First-principles data

1. Y4N2SeS2 (space group C2/m): r2SCAN compression modulus 80 GPa
2. F₆FeO₆Ta₂W (space group R3̄): r2SCAN+U+rVV10 compression modulus 26 GPa
3. Cu₃Fe₂O₁₂W₂ (space group Pn3̄): r2SCAN+U compression modulus 214 GPa
4. Cs3Cu5Mg3F24 (space group Cm): r2SCAN+U compression modulus 61 GPa
5. Be₂Fe (space group Fd3̄m): r2SCAN compression modulus 153 GPa
6. CuNaO₂ (space group Fd3̄m): r2SCAN+U compression modulus 132 GPa
7. Nb2MnAl5 (space group P4/nmm): r2SCAN compression modulus 127 GPa
8. C₂OPb₃Zr₆ (space group P6₃/mcm): r2SCAN compression modulus 126 GPa
9. AgBe₂InTe₄ (space group I4̄): r2SCAN+rVV10 compression modulus 53 GPa
10. Al₈Cr₃O₁₅ (space group P2/m): r2SCAN+U compression modulus 191 GPa
11. AuClTe₂ (space group Cmcm): r2SCAN+rVV10 compression modulus 44 GPa
12. Rh3O4F (space group Cm): r2SCAN compression modulus 115 GPa
13. Al₂NiP₂S₈ (space group C2/m): r2SCAN+rVV10 compression modulus 32 GPa
14. Hg2SnS4 (space group P-42m): r2SCAN+rVV10 compression modulus 37 GPa
15. BCo₂Ir (space group Pnma): r2SCAN compression modulus 257 GPa
16. NiMnO3 (space group P-1): r2SCAN compression modulus 172 GPa